DFT results

At the transition-state theory on rev-vdW-DF2//r2SCAN+rVV10 (no better than guessing on published processes) level, the initial uptake of tricarbonyl(trimethylenemethane)ruthenium after the inhibitor butylamine (100 Pa; a layer with a one-molecule gap in each cell wherever it stays) on bare Ru(0001) versus methylated amorphous SiO2 (a model of SiOCH), with 2.8 Si-CH3 and 1.4 OH per nm² (precursor at 10 Pa) (remark: this method missed its lab check on sticking probabilities; first steps on ideal surfaces, not a film's selectivity; one patch of a glass that a learned potential made; the slab may have a lower form; this approach missed its lab check on selectivity; uptake on Ru(0001) may be too high; uptake on SiOCH may be too low) shows a log10(R_Ru(0001)/R_SiOCH) for uptake at 150 °C of 11.3.